First-principles data

Crystal, Space group, System, Method, Remark, Result
bare Ir(111), -, "surface Ir atom (bonded to 9 Ir, and to O of the adsorbate; 0.1 Å above the adsorbate-free surface's top heavy atom) beside intact adsorbed acetic acid, coverage 0.98 per nm²", PBEsol ΔSCF on r2SCAN+rVV10 geometries, -, iridium 4f7/2 electron binding energy below the Fermi level after calibration against a single experimental peak 60.70 eV; Ir 4f7/2 CLS relative to the substrate component -0.11 eV
tungsten carbide, P-6m2, -, PBEsol + non-self-consistent spin-orbit coupling on rescaled r2SCAN geometries, not checked against measurements, bulk ballistic G/A along [0001] (T = 300 K) 0.239 ×10¹⁵ S/m²
"ReO3Me adsorbed on hydroxylated α-Al2O3(0001), with 15.3 bridging OH per nm²", -, molecularly adsorbed at 0.73 per nm², rev-vdW-DF2//r2SCAN+rVV10, not checked against measurements, adsorption energy (negative if bound) -0.79 eV
bare Co(0001), -, "butanethiol adsorbed, 0.84 nm² cell", transition-state theory on rev-vdW-DF2//r2SCAN+rVV10, this method missed its lab check on desorption, Arrhenius desorption activation energy of the intact molecule at 250 °C 1.32 eV; log10(k_des/s⁻¹) for molecular desorption at 150 °C 2.2; log10(k_des/s⁻¹) for molecular desorption at 250 °C 5.2; log10(k_des/s⁻¹) for molecular desorption at 350 °C 7.3; log10(k_des/s⁻¹) for molecular desorption at 450 °C 8.7
P segregant at the coincidence interface between Rh(111) and β-Si3N4(0001), -, "one solute atom per 1.56 nm², with Si3N4 strained 2% and 2% to fit a 25:3 surface-cell match at 30° rotation", r²SCAN, "this method missed its lab check; an idealized interface, with no sites tried inside the Si3N4; the host has moments that may be an artifact; may not be fully relaxed", "Rice-Wang strengthening energy per solute atom (positive = strengthening, negative = embrittling), solute remaining on the Rh surface 0.00 eV; change in ideal work of separation per area, solute remaining on the Rh surface 0.00 J m-2"
conversion of the ring species cyclo[CCCH2CHCHCCHCH]* to cyclo[CCCHCHCCHCHCH]* with release of H* onto Rh(111), -, -, RPBE//rev-vdW-DF2, not checked against measurements, energy of reaction with all species adsorbed separately -0.28 eV
elementary step C2H5* → CH3CH* + H* at the Co/Si-terminated (110) surface of CoSi2, -, -, harmonic transition-state theory on rev-vdW-DF2, this method missed its lab check on barriers, "log10 kf(200 °C) in s⁻¹ 8.3; log10 kf(300 °C) in s⁻¹ 9.1; log10 kf(400 °C) in s⁻¹ 9.6; log10 of the reverse rate constant in s⁻¹ at 300 °C, per site at unit coverages 8.1"
diamond cubic Si, Fd-3m, Ti on Si's site, r²SCAN, "may be far off, from a poor partition", Bader charge of the Ti atom in charge state 0 1.28 e
clean Mo(110), -, "C atom (in C3H7Si; bonded to 2 H and 2 C) of reacted Si(nPr)Cl3 (split into C3H7Si (on Mo) and 3 × Cl (on Mo)), surface coverage 0.89 nm⁻²", r2SCAN on r2SCAN+rVV10 geometries, "other products may be lower; a charge-transfer final state, so the main line may lie higher", Bader charge of C with the core hole (hole charge included) -1.03 e; Bader electrons gained by the adsorbate upon core-hole creation (overestimates the charge transfer) 0.71
ordered Hf0.5Zr0.5O2, P2_1, "La(Zr), ordered alloy, under the most favorable growth conditions for the defect, Δμ_La = -8.08 eV and Δμ_Zr = -9.04 eV relative to the elemental phases", r2SCAN with HSE06 band edges + a polaron self-interaction correction, not checked against measurements, "formation energy (charge 0, Fermi level at VBM) 2.71 eV"
the reaction COH* → CO* + H* on Al/Sc-terminated Al3Sc(111), -, -, r2SCAN+rVV10//rev-vdW-DF2, not checked against measurements, energy of reaction with all species adsorbed separately -0.95 eV
one zinc atom incorporated on the nickel sublattice of NiSi at 0.3 Å below the Ni/Si-terminated (111) face, -, "shortest axis b, longest axis c, zinc relaxes out of the lattice site", rev-vdW-DF2, -, Zn height above the topmost atoms of the clean surface 0.46 Å; Zn off-centering distance 0.81 Å; shortest Zn–Si distance 2.42 Å; shortest Zn–Ni distance 2.67 Å; Bader net atomic charge Q(Zn) 0.14 e; largest host-lattice atomic displacement u_max 0.38 Å
cubic strontium titanate, Pm-3m, "Mg(i), using elemental reference phases for the atomic chemical potentials", rev-vdW-DF2 with HSE06 band edges, a lower state may be missing; not checked against measurements, formation energy (EF = Eg/2) 0.03 eV; lowest-formation-energy charge state at midgap 2 e
*SiHF2 → *SiF2 + *H on TaSi2(10-12) (Si-terminated), -, -, rev-vdW-DF2, -, "Si-H bond length in the transition state (breaking bond) 2.03 Å; ν_imag of the transition state (magnitude, slab frozen) 218 cm^-1; Q_ads^TS (Bader, net) -0.53 e; zero-point energy correction to the forward activation energy -0.08 eV"
"Sc,Ta-codoped polar orthorhombic Hf0.5Zr0.5O2 (Pca2₁) with 3.12% Sc and 3.12% Ta on the cation sites", -, "fully relaxed, one Hf15Zr15ScTaO64 special quasirandom structure (SQS), single-domain, x_1 along the long axis and x_3 along P, with P referenced to fluorite", r²SCAN, not checked against measurements, elastic modulus C11 363 GPa; elastic modulus C22 400 GPa; elastic modulus C33 392 GPa; elastic modulus C23 129 GPa; elastic modulus C13 104 GPa; elastic modulus C12 138 GPa
TiSi2, Fddd, "Cl trapped at a vacancy of Ti, Cl next to 4 Ti and 6 Si, one Si atom moved from its own site to a site of Ti, including the vacancy's formation, Cl taken from HCl with release of H2, removed Ti referred to the pure element", RPBE on rescaled r2SCAN geometries, not checked against measurements, solution energy without ZPE correction 5.93 eV; ΔE_sol (with r2SCAN ZPE correction) 5.93 eV